First-principles data

1. BiBa6P2Br3 (C2/m, monoclinic): r²SCAN+rVV10 average Bader volume per Ba atom 30.6 Å3, average Bader volume per Bi atom 57.6 Å3, average Bader volume per P atom 45.1 Å3, average Bader volume per Br atom 44.8 Å3
2. EuPt4In (F-43m): r2SCAN R at λ = 450 nm 60 %, R at λ = 550 nm 58 %, R at λ = 633 nm 54 %, R at λ = 650 nm 54 %